According to DFT-r2SCAN, a boron dopant on a silicon site complexed with a phosphorus dopant on a silicon site (B_Si–P_Si) in α-quartz SiO2 (space group P3221) (charge +1, C1 symmetry, local vibrational mode: the highest of 2, in a phonon gap) (remark: its lab check passed, but had no case like this) has a vibrational frequency in the harmonic approximation of 1000 cm-1, a harmonic wavenumber ν̃ after ¹¹B → ¹⁰B isotope substitution of the defect boron atom of 1010 cm-1 and a harmonic wavenumber after ¹⁶O → ¹⁸O isotopic substitution of one oxygen atom 1.44 Å from the defect's boron of 966 cm-1.